Calculated properties

We ran PBEsol on the (001) surface of CuAl4 (Immm) (21.1 Å film) and found that its γ_surf is 1.0 J/m².

When the (11-20) surface of TaCo2Cu (P3m1) (5.3 Å film) is calculated with PBEsol, the γ_surf is 1.9 J/m².

We ran PBE on a (010)-oriented surface of orthorhombic manganese vanadium phosphide (MnVP2) (Pmn21) (15.8 Å film) (remark: doubtful: it includes the strain energy of another functional's geometry) and found that its γ_surf is 2.5 J/m².

We ran PBE on a (001)-oriented surface of tetragonal intermetallic AuZr2 (I4/mmm) (17.1 Å film) (remark: doubtful: it includes the strain energy of another functional's geometry) and found that its γ_surf is 2.1 J/m².

We ran revPBE on a (001)-oriented surface of cubic scandium nitride (6.8 Å film) (remark: doubtful: it includes the strain energy of another functional's geometry) and found that its γ_surf is 1.0 J/m².

When a (001)-oriented surface of vanadium dioxide(B) (6.2 Å film) is calculated with PET-OMat-S (machine-learned potential), the γ_surf is 0.6 J/m².

We ran RPBE on a (11-20)-oriented surface of rhombohedral lithium gold aluminum arsenide (Li2AuAlAs2) (R3m) (4.3 Å film) (remark: doubtful: it includes the strain energy of another functional's geometry) and found that its γ_surf is 0.2 J/m².

We ran PBEsol on a (11-20)-oriented surface of hexagonal ScBC (P63/mmc) (5.8 Å film) and found that its γ_surf is 2.6 J/m².

We ran PBE on the (111) surface of L12 AuAg3 (Pm-3m) (9.6 Å film) and found that its γ_surf is 0.8 J/m².

When a (010)-oriented surface of monoclinic PdSeS (P21/c) (8.6 Å film) is calculated with PET-OMAD-S (machine-learned potential), the γ_surf is 0.6 J/m².

When a (100)-oriented surface of monoclinic intermetallic Li3Mg2 (C2/m) (14.4 Å film) is calculated with MACE-MPA-0 (machine-learned potential), the γ_surf is 0.7 J/m².

When a (110)-oriented surface of galena (lead(II) sulfide) (Fm-3m) (4.2 Å film) is calculated with PET-MAD-S 1.6 (machine-learned potential), the γ_surf is 0.2 J/m².

We ran PET-OMat-S (machine-learned potential) on the (001) surface of HfCuGe (I4/mmm) (20.0 Å film) and found that its γ_surf is 1.6 J/m².

We ran PET-OMat-S (machine-learned potential) on a (0001)-oriented surface of hexagonal gadolinia (17.3 Å film) and found that its γ_surf is 0.7 J/m².

We ran r2SCAN+SOC on a (11-20)-oriented surface of trigonal tantalum niobium nitride (TaNbN) (P3m1) (7.7 Å film) (remark: doubtful: it includes the strain energy of another functional's geometry) and found that its γ_surf is 2.8 J/m².

We ran LDA on a (11-20)-oriented surface of trigonal indium scandium nitride (InSc2N3) (P3m1) (3.4 Å film) and found that its γ_surf is 1.6 J/m².

When a (110)-oriented surface of cubic indium nitride (InN) (F-43m) (14.1 Å film) is calculated with PBEsol, the γ_surf is 1.5 J/m².

We ran WC on a (0001)-oriented surface of rhombohedral antimony (R-3m) (11.0 Å film) (remark: doubtful: it includes the strain energy of another functional's geometry) and found that its γ_surf is 0.3 J/m².

When a (001)-oriented surface of rocksalt tin monoselenide (Fm-3m) (6.0 Å film) is calculated with BLYP (remark: doubtful: it includes the strain energy of another functional's geometry), the γ_surf is 0.0 J/m².

When a (100)-oriented surface of orthorhombic intermetallic AgInCuSn (Pmn21) (6.2 Å film) is calculated with LDA (remark: doubtful: it includes the strain energy of another functional's geometry), the γ_surf is 0.9 J/m².

We ran PET-MAD-S 1.6 (machine-learned potential) on a (111)-oriented surface of cubic cesium tin(IV) chloride (Cs2SnCl6) (Fm-3m) (5.8 Å film) and found that its γ_surf is 0.1 J/m².

We ran r2SCAN on a (110)-oriented surface of orthorhombic LiSi2N3 (Cmc21) (9.2 Å film) and found that its γ_surf is 1.9 J/m².

When the (0001) surface of corundum-type In2O3 (R-3c) (9.7 Å film) is calculated with r2SCAN (remark: doubtful: it includes the strain energy of another functional's geometry), the γ_surf is 1.4 J/m².

We ran PBEsol on a (110)-oriented surface of cubic lutetium dihydride (7.0 Å film) and found that its γ_surf is 1.4 J/m².